DFT results

La2Cu2O2TeS in P4mm, tetragonal, substitutional Zr on the La site, Wyckoff position 1b at (0.5, 0.5, 0.27), most favourable chemical potential limit for the defect by r²SCAN with HSE06 band edges → defect formation energy at mid-gap 1.53 eV
MnFeGe(0001) slab in P-3m1, trigonal, terminated by a half layer of Mn, with Ge beneath by r²SCAN → local magnetic moment of the topmost Mn atoms 3.92 μ_B, local magnetic moment of the topmost Fe atoms 2.29 μ_B
Ag2BiSbSe4 in Imma, Pb on Bi's site, in the growth that favours it most by r²SCAN with HSE06 band edges → defect formation energy at mid-gap -0.17 eV
wurtzite AlN in P63mc, Er on Al's site by r²SCAN with HSE06 band edges → emission FWHM at room temperature for electron capture in charge state +1 0.53 eV
MnTa2Se4 in C2/m, (100) surface, ending in half a plane of Mn over Se by r²SCAN → perpendicular relaxation of the outermost manganese atoms away from the slab's central plane -0.47 Å
calcium scandate (CaSc2O4) in Cmcm, orthorhombic, O self-interstitial by HSE06 → double donor level (2+/1+) above Ev 0.29 eV, double donor level (2+/1+) below Ec 4.19 eV, donor level (1+/0) above Ev 0.46 eV, donor level (1+/0) below Ec 4.03 eV, transition level (0/2-) above Ev 3.03 eV, transition level (0/2-) below Ec 1.46 eV
TiNiIrPt(0 0 1) slab in Pmmm, orthorhombic, terminated by a half layer of NiPt, with TiIr beneath by r²SCAN → perpendicular relaxation of the outermost nickel atoms away from the slab's central plane -0.26 Å, perpendicular relaxation of the outermost platinum atoms away from the slab's central plane -0.21 Å
ordered CdTe0.75S0.25(1 1 0) slab in Pmn21, orthorhombic, Te-terminated, with Cd and Te beneath by r²SCAN+rVV10 → perpendicular relaxation of the outermost tellurium atoms away from the slab's central plane 0.14 Å
HfGe2 in Cmcm, (001) surface, ending in HfGe2 over HfGe2 by r²SCAN → surface formation energy 1.1 J/m^2
PZT 75/25 (Pb4Zr3TiO12) in P1, triclinic, interstitial H atom, in the growth limit that most favours this defect by r²SCAN with HSE06 band edges → defect formation energy at mid-gap 0.65 eV
CsKZrS3 in C2/c, K vacancy, in the growth that favours it most by r²SCAN+rVV10 with HSE06 band edges (remark: further charges may be stable) → defect formation energy at mid-gap 0.37 eV
CuCrO2 in R-3m, (01-12) surface, ending in O over CuCr, from the bulk band edges by r²SCAN+U → E_vac − E_CBM 2.9 eV
ordered SnSe0.5S1.5 in Pmn21, orthorhombic by r²SCAN+rVV10 → calculated lowest direct bandgap including spin-orbit interaction 1.21 eV
germanium diselenide (GeSe2) in Fdd2, orthorhombic, substitutional F on the Se site, Wyckoff position 16b at (0.06, 0.13, 0.67), most favourable chemical potential limit for the defect by r²SCAN+rVV10 with HSE06 band edges → defect formation energy at mid-gap 1.23 eV
bixbyite lanthanum oxide(2 0 1) slab, La-terminated, with La and 2 O beneath, from the bulk band edges by r²SCAN → ionization energy 4.1 eV
barium molybdate (BaMoO4) in I41/amd, tetragonal, (1 0 1)-oriented surface, O-terminated, with Mo, O and 2 O beneath by r²SCAN → occupied surface-state energy referenced to the valence band top 0.85 eV, average surface stress (fxx + fyy)/2 (positive in tension) 0.1 N/m